Computed values

compound & case & method & remark & result \\
\hline
gas-phase dissociation Se(NH2)(NEtMe)⁻ (in loosely held pieces) → Se(NH2) + NEtMe⁻ & - & ωB97M-V//ωB97X-D3(BJ) & not checked against measurements; the ion is at best metastable & dissociation energy (T = 0 K) 1.22 eV \\
gas-phase ligand exchange Pt(MeCp)(CH3)3 + Zn(C2H5)2 → Pt(C2H5)(MeCp)(CH3)2 + Zn(C2H5)(CH3) & - & transition-state theory with Eckart tunneling on r²SCAN-D4//ωB97X-D3(BJ) & not checked against measurements; a far lower saddle may exist; another path may be far faster & common logarithm of the high-pressure limiting rate coefficient in cm³ molecule⁻¹ s⁻¹ at 100 °C -38.5; common logarithm of the high-pressure limiting rate coefficient in cm³ molecule⁻¹ s⁻¹ at 200 °C -34.0; common logarithm of the high-pressure limiting rate coefficient in cm³ molecule⁻¹ s⁻¹ at 300 °C -31.0; common logarithm of the high-pressure limiting rate coefficient in cm³ molecule⁻¹ s⁻¹ at 400 °C -28.8 \\
zinc blende AlN co-doped with 4.17% Li and 4.17% V on the cation sites & stress-free, Al44Li2V2N48 SQS supercell, one configuration & r²SCAN+rVV10 & - & average Bader charge of Al 2.49 e; average Bader charge of V 1.98 e; average Bader charge of Li 0.87 e; average Bader charge of N -2.40 e \\
Ga-Zn-O in the amorphous phase (Ga:Zn at. ratio 1:2) & Ga atom (neighbours O at 1.85, 1.86, 1.86 and 1.90 Å; nearest metal Ga at 2.93 Å; 2.84 Å from the defect) at interstitial H (charge +1; as a hydroxyl; nearest metals Zn at 2.5 Å, Zn at 2.7 Å, Zn at 2.8 Å, Ga at 2.8 Å and Ga at 3.1 Å) & r²SCAN & not checked against measurements; a learned potential made the glass; includes a lasting rearrangement of the glass; without the cell's charged background, about 0.2 eV higher per unit of positive charge; with the core hole its sign may differ & Ga 1s XPS binding energy shift (initial-state approximation) referenced to the mean of all Ga sites in the defect-free film -0.05 eV; Ga 1s binding energy shift in the initial-state approximation, relative to the same atom without the defect 0.30 eV \\
gas-phase reaction Ta(NtBu)(NMe2)3 + H2 → Ta(NtBu)H(NMe2)2 + HNMe2 & - & ωB97M(2)//PBE0-D3(BJ) & not checked against measurements & one-step barrier height in enthalpy at 298 K with respect to the free reactants 106.0 kJ/mol \\
adsorbed TiBr2 + adsorbed H → adsorbed TiBr + adsorbed HBr on Al-terminated Al3Ti(110) & - & RPBE//rev-vdW-DF2 & this method puts whole depositions too far uphill; the program warned about an electronic state & reaction energy at infinite separation of the adsorbed species 1.58 eV \\
a-SiO2 (4.1 OH/nm²) & reaction O-H* + HfCl4 → O-HfCl3* + HCl at a full inhibitor layer of butyl(dimethylamino)dimethylsilane (bound by SiMe2(nBu)(NMe2) + H* → SiC6H15* + C2H7N; 2.1 per nm²), 1.45 nm² surface unit cell & ωB97M-V//r²SCAN+rVV10 & not checked against measurements; one patch of a glass that a learned potential made; the separated products may be too high; the slab has a lower form & reaction energy including product desorption, relative to the separated reactants -0.07 eV \\
hydroxylated monoclinic HfO2(-111) with 2.3 terminal and 2.3 bridging OH/nm² & reaction O-H* + SiH3(NSi2H6) → O-SiH3* + disilazane (first ligand exchange), surface cell area 1.31 nm² & RPBE//r²SCAN+rVV10 & r2SCAN+rVV10 missed its lab check on barriers; a more strongly bound state lies off this path; other bonds change too & E_a from the adsorbed state 0.48 eV \\
clean (100) surface of MgO & surface O atom (bonded to 4 Mg, and to C of the adsorbate; 0.3 Å above the adsorbate-free surface's top heavy atom) beside intact adsorbed W(CO)6, surface coverage 0.71 nm⁻² & r²SCAN on r²SCAN+rVV10 geometries & - & ground-state QTAIM charge of O -1.42 e; Bader charge on O in the core-hole state, including the charge of the hole -0.84 e \\
wurtzite AlN alloyed with Ti at 2.08% of the metal sites and C at 2.08% of the non-metal sites & single-domain, fully relaxed Al47TiCN47 supercell, one special quasi-random structure & GGA-PBEsol & not checked against measurements & C11 373 GPa; C12 138 GPa; C13 108 GPa; C33 343 GPa; C44 110 GPa \\
surface step Ir(CH2CHCH2)2* + O* → Ir(CH2CHCH2)(CH2CHCH)* + OH* on the (211) face of iridium & - & harmonic transition-state theory on optB88-vdW//rev-vdW-DF2 & the same calculation in rev-vdW-DF2 missed its lab check on barriers & log10 of the site-normalized forward rate constant in s⁻¹ at unit coverages, 200 °C -2.7; log10 of the site-normalized forward rate constant in s⁻¹ at unit coverages, 300 °C -0.1; log10 of the site-normalized forward rate constant in s⁻¹ at unit coverages, 400 °C 1.8; log10 of the reverse rate coefficient in s⁻¹ per surface site at 300 °C, for unit coverages of the reacting species -0.1 \\
gas-phase dissociation TMDSO⁺ → (CH3)2SiHOSi(CH3)2⁺ + H & parent molecule: 1,1,3,3-tetramethyldisiloxane & ωB97M-V//ωB97X-D3(BJ) & not checked against measurements & dissociation energy (T = 0 K) 0.36 eV \\